ordered Zn$_{0.25}$Mg$_{0.75}$S in P$\bar{4}$3m
functional: PBEsol
formation energy: -1.1 eV/atom

La3 N3 P2 Pt2 in I4/mmm, constrained to the La$_3$Ni$_2$N$_3$P$_2$ lattice
functional: optB88-vdW
computed band gap: 0.0 eV

ordered PbS$_{0.4}$Se$_{0.2}$Te$_{0.4}$ in I4mm, (110) in-plane biaxial strain of +2%
functional: r²SCAN
lattice constant a: 4.455 Å
lattice constant c: 32.69 Å
density: 7.344 g/cm³
mean distance to the nearest neighbour: 2.926 Å
shortest distance from Te to its first shell of neighbours: 3.088 Å
longest distance from Te to its first shell of neighbours: 3.724 Å

Ca3 P1 Sb2 in P$\bar{6}$2m
functional: HSE06
remark: doubtful: it includes the strain energy of another functional's geometry
formation energy: -1.0 eV/atom

Ba1 Ca2 Cu1 O8 Si1 Sn1 in P3
functional: r²SCAN
net magnetic moment: 0.1 μB/atom

Mg1 Zr7 in Immm
functional: MACE-MPA-0 (machine-learned potential)
volume: 23 Å³/atom

Ga2 N7 Sc3 Y2 in R3m
functional: r²SCAN
volume: 12 Å³/atom

Mo3 Ta4 in P6/mmm
functional: HSE06
computed band gap: 0.0 eV